Computed values

PBE+D3(BJ) gives Br<sub>2</sub>Cl<sub>3</sub>F<sub>3</sub> in #8 an E<sub>f</sub> of -0.6 eV per atom.
SCAN gives NiTiGe<sub>2</sub> in #31 (remark: doubtful: it includes the strain energy of another functional's geometry) an E<sub>f</sub> of -0.4 eV per atom.